First-principles data

FeMn (P4/mmm), (101) surface, 4.0 Å film; PET-OMat-S (machine-learned potential); surface formation energy: 2.46 J m⁻²
HgSO<sub>4</sub>(100) surface (Pmn2<sub>1</sub>, no. 31), 9.8 Å film; SevenNet-l3i5 (machine-learned potential); surface formation energy: 0.21 J m⁻²
ordered Ta<sub>0.25</sub>Nb<sub>0.75</sub>S<sub>2</sub>(100) surface (Cmmm, no. 65), 12.7 Å film; PET-MAD-S 1.6 (machine-learned potential); surface formation energy: 0.37 J m⁻²
RuIrNiCu(110) surface (Pmm2, no. 25), 6.5 Å film; PBE; surface formation energy: 2.05 J m⁻²